First-principles data

crystal; system; method; remark; +3/+2 CTL referenced to the VBM of amorphous InGaZnO₄ [eV]
O-vacancy center (2 adjacent O exchanged for 2 N) near the interface in model 2 of the all-amorphous SiO₂-on-InGaZnO₄ heterostructure; d_int = 2.3 Å (in a-InGaZnO₄, from interface #1); r2SCAN; "one site in one model; one charge is only metastable; the glass itself may hold the carrier; includes a wider rearrangement of the stack; an unsure charge correction; its depth differs with its charge; the same calculation in HSE06 missed its lab check"; 1.64